First-principles data

(001)-oriented SrRuO$_{3}$/P4mm-PbTiO$_{3}$/SrRuO$_{3}$ heterostructure with RuO$_{2}$-terminated electrodes under short-circuit boundary conditions, 17 cation planes thick, ending in PbO, cubic perovskite SrRuO3 strained to fit the film, abrupt single-domain model, with Ba in place of all the outermost cations at its top interface, polarized toward the top interface, planes counted from the interface that the polarization points away from / r2SCAN+rVV10 (remark: not checked against measurements) / N(E$_{F}$) in cation plane 1: 0.034 per eV per cation / N(E$_{F}$) in cation plane 2: 0.012 per eV per cation / N(E$_{F}$) in cation plane 3: 0.0016 per eV per cation / N(E$_{F}$) in cation plane 4: 0.00047 per eV per cation / N(E$_{F}$) in cation plane 5: 3.9e-05 per eV per cation / N(E$_{F}$) in cation plane 6: 2e-05 per eV per cation
amorphous SiO$_{2}$ with an areal OH density of 4.1 groups/nm², reaction O-H* + (O)2BCl* → (O)3B* + HCl (later ligand exchange; following O-H* + BCl3 → O-BCl2* + HCl and then O-H* + O-BCl2* → (O)2BCl* + HCl; the grafted B is bonded to two O of the surface), A = 1.45 nm² per surface cell / HSE06-D3(BJ)//r2SCAN+rVV10 (remark: r2SCAN+rVV10 missed its lab check on barriers; may be largely strain; one patch of a glass that a learned potential made) / barrier height with respect to the start of the path: 1.92 eV / reverse barrier from the adsorbed products: 0.57 eV
an isolated pair of neutral Kr and Rh atoms, lowest electronic state found, relative to the separate atoms / scalar-relativistic ωB97M-V (remark: not checked against measurements) / interaction energy at a separation of 0.7 Å: 787.7 eV / interaction energy at a separation of 0.8 Å: 488.6 eV / interaction energy at a separation of 0.9 Å: 303.6 eV / interaction energy at a separation of 1 Å: 188.1 eV / interaction energy at a separation of 1.1 Å: 118.1 eV / interaction energy at a separation of 1.2 Å: 75.28 eV
a single Rh adatom on Mo(110), with half a layer of O in threefold hollows (2×1) / transition-state theory on rev-vdW-DF2 with r2SCAN+rVV10's prefactor (remark: the same calculation in r2SCAN+rVV10 missed its lab check on barriers; the adatom is metastable, as it's lower once it enters or rearranges the surface; the prefactor is assumed, and may be tenfold off) / hopping rate per path in the second easiest direction at 25 °C: 1.2e-11 s⁻¹ / hopping rate per path in the second easiest direction at 100 °C: 6.1e-07 s⁻¹ / hopping rate per path in the second easiest direction at 250 °C: 0.14 s⁻¹ / hopping rate per path in the second easiest direction at 400 °C: 130 s⁻¹
hydrogen-passivated germanium (111) surface, reaction SiH2Cl2(g) + H* → SiH2Cl* + HCl(g) (exchange with a surface group; the two bonds swap partners) at a surface Ge atom, A = 1.25 nm² per surface cell / rev-vdW-DF2//r2SCAN+rVV10 (remark: not checked against measurements) / adsorption energy before reaction, E(adsorbed) − E(separated): -0.20 eV / energy of reaction between isolated reactants and isolated products: 0.45 eV / energy of reaction from isolated reactants to adsorbed products, before any product desorbs: 0.25 eV / energy cost of desorbing the gaseous product from the surface: 0.20 eV
the gas-phase reaction GaMe3 + H2O → GaMe2(OH) + CH4 / transition-state theory on CCSD(T)//PBE0-D3(BJ) (remark: not checked against measurements; the barrier from the reactants' complex may be much higher) / log10 of the reaction frequency per molecule (s⁻¹) in 100 Pa of co-reactant at 200 °C: -3.1 / log10 of the reaction frequency per molecule (s⁻¹) in 100 Pa of co-reactant at 300 °C: -2.1 / log10 of the reaction frequency per molecule (s⁻¹) in 100 Pa of co-reactant at 400 °C: -1.3
breaking of the Si-O bond in a cluster model of SiO$_{2}$, Si(OH)F$_{2}$-OSiH$_{3}$, on reaction with HF$_{2}$⁻ in the aqueous phase, 2 added explicit waters, c(etchant) = 1 mol/L, along the associative path / DLPNO-CCSD(T)/CBS//B3LYP-D4 plus ωB97M-V/SMD solvation (remark: this method missed its lab check) / G(INT3, adduct) − G(separated reactants) at 25 °C: 3.0 kJ mol⁻¹ / Gibbs free energy of the fourth transition state (Si-O bond cleavage) relative to the separated reactants at 25 °C: 2.3 kJ mol⁻¹ / Gibbs energy ΔG of the post-reactive complex relative to the reactants at infinite separation (25 °C): -18.9 kJ mol⁻¹
anatase TiO$_{2}$:Te (2 Te_Ti per 8 f.u.), single SQS, zero stress, space group P-1, ideal anatase axes with a ≤ b / PBEsol on r2SCAN+rVV10 geometries (remark: not checked against measurements) / average oxygen Born charge along a: -2.62 e / mean oxygen dynamical effective charge along the b axis: -2.87 e / average dynamical effective charge of oxygen in the c direction: -2.91 e